With r2SCAN+rVV10, we obtain for antiparallel bilayer HfS2 sliding from AbC AcB to AbC BaC stacking (sites lettered from the bottom, anions in capitals) (remark: not checked against measurements) a change in electrostatic potential difference across the slab (vacuum above minus vacuum below) of -66.0 mV, a 2D ferroelectric polarization (half the magnitude of the out-of-plane dipole change per area on switching) of 0.292 pC/m, an interlayer binding energy E_b of 16.27 meV/Å^2, an energy barrier to lateral sliding of the layers of 11.79 meV per unit cell, an area-normalized sliding barrier of 1.034 meV/Å^2 and a maximum lateral force per unit area during interlayer sliding of 248 MPa. With HSE06-D3(BJ) on r2SCAN+rVV10 geometries, we obtain for a parallel bilayer van der Waals heterostructure of PtSe2 on HfSe2 undergoing interlayer sliding from AbC AbC to AbC BcA (sites lettered from the bottom, anions in capitals, strained to a common lattice) (remark: not checked against measurements) a change in electrostatic potential difference across the slab (vacuum above minus vacuum below) of 42.8 mV and a 2D ferroelectric polarization (half the magnitude of the out-of-plane dipole change per area on switching) of 0.189 pC/m. With HSE06-D3(BJ) on r2SCAN+rVV10 geometries, we obtain for a bilayer of α-In2Se3-type In2S3 (fourfold side down) sliding from AbBcA BaAcB to AbBcA CbBaC stacking (sites lettered from the bottom, anions in capitals) (remark: not checked against measurements; a layer's own planes slip at some shifts, so it may keep its form only by symmetry) a change in electrostatic potential difference across the slab (vacuum above minus vacuum below) of 43.7 mV and a 2D ferroelectric polarization (half the magnitude of the out-of-plane dipole change per area on switching) of 0.193 pC/m. Calculations on a 0°-aligned GaSe bilayer with one layer shifting laterally from AbbA BccB to AbbA CaaC registry (sites lettered from the bottom, anions in capitals) with r2SCAN+rVV10 (remark: not checked against measurements) yield a change in electrostatic potential difference across the slab (vacuum above minus vacuum below) of 35.4 mV, a 2D ferroelectric polarization (half the magnitude of the out-of-plane dipole change per area on switching) of 0.157 pC/m, an interlayer binding energy E_b of 14.80 meV/Å^2, an energy barrier to lateral sliding of the layers of 13.75 meV per unit cell, an area-normalized sliding barrier of 1.129 meV/Å^2 and a C11 (2D, monolayer) of 84.3 N/m. With HSE06-D3(BJ) on r2SCAN+rVV10 geometries, we obtain for an α-In2Se3 bilayer whose upper layer (4-fold side up) shifts laterally from BaCcB to CbAaC over an AbBcA lower layer (4-fold side down) (at -4% biaxial strain, sites lettered from the bottom, anions in capitals) (remark: not checked against measurements; a layer's own planes slip at some shifts, so it may keep its form only by symmetry) a change in electrostatic potential difference across the slab (vacuum above minus vacuum below) of -22.9 mV and a 2D ferroelectric polarization (half the magnitude of the out-of-plane dipole change per area on switching) of 0.101 pC/m. Calculations on R-stacked bilayer WS2 sliding from the AbA BcB to the AbA CaC configuration (under a vertical pressure of 4 GPa, sites lettered from the bottom, anions in capitals) with HSE06-D3(BJ) on r2SCAN+rVV10 geometries (remark: not checked against measurements) yield a change in electrostatic potential difference across the slab (vacuum above minus vacuum below) of 196.4 mV and a 2D ferroelectric polarization (half the magnitude of the out-of-plane dipole change per area on switching) of 0.870 pC/m. With HSE06-D3(BJ) on r2SCAN+rVV10 geometries, we obtain for 2L H-MoTe2 (parallel, AbA BcB → AbA CaC sliding) (at -1% biaxial strain, sites lettered from the bottom, anions in capitals) (remark: not checked against measurements) a change in electrostatic potential difference across the slab (vacuum above minus vacuum below) of 92.9 mV and a 2D ferroelectric polarization (half the magnitude of the out-of-plane dipole change per area on switching) of 0.411 pC/m. Calculations on a parallel bilayer of CdI2-type CaCl2 on InSe sliding from AbbA BcA to AbbA CaB stacking (sites lettered from the bottom, anions in capitals, strained to a common lattice) with HSE06-D3(BJ) on r2SCAN+rVV10 geometries (remark: not checked against measurements) yield a change in electrostatic potential difference across the slab (vacuum above minus vacuum below) of -70.8 mV and a 2D ferroelectric polarization (half the magnitude of the out-of-plane dipole change per area on switching) of 0.314 pC/m. Calculations on an antiparallel bilayer of boron phosphide on MoS2 sliding from AbA Ba to AbA Cb stacking (sites lettered from the bottom, anions in capitals, strained to a common lattice) with HSE06-D3(BJ) on r2SCAN+rVV10 geometries (remark: not checked against measurements) yield a change in electrostatic potential difference across the slab (vacuum above minus vacuum below) of 126.8 mV and a 2D ferroelectric polarization (half the magnitude of the out-of-plane dipole change per area on switching) of 0.562 pC/m. Calculations on a bilayer of H-WSTe (Te-W-S from the bottom) on MoSe2 sliding from AbA BcB to AbA CaC stacking (sites lettered from the bottom, anions in capitals, strained to a common lattice) with HSE06-D3(BJ) on r2SCAN+rVV10 geometries (remark: not checked against measurements) yield a change in electrostatic potential difference across the slab (vacuum above minus vacuum below) of 68.3 mV and a 2D ferroelectric polarization (half the magnitude of the out-of-plane dipole change per area on switching) of 0.302 pC/m. With HSE06-D3(BJ) on r2SCAN+rVV10 geometries, we obtain for an antiparallel bilayer of ZrSe2 sliding from AbC AcB to AbC BaC stacking (at -4% biaxial strain, sites lettered from the bottom, anions in capitals) (remark: not checked against measurements) a change in electrostatic potential difference across the slab (vacuum above minus vacuum below) of -162.3 mV and a 2D ferroelectric polarization (half the magnitude of the out-of-plane dipole change per area on switching) of 0.719 pC/m.